Simulation summary

At the MS-B86bl level, Ta4Re3 (I4/mmm) (remark: doubtful: it includes the strain energy of another functional's geometry) shows a formation energy of -0.40 eV atom⁻¹. According to r2SCAN, BaTi2AlO6 (Cm) (+2% uniaxial strain along [001], other dimensions held) has a largest local spin magnetic moment μ<sub>spin</sub> of 0.768 μ_B and a uniaxial stress σ (positive in tension) of 7.119 GPa.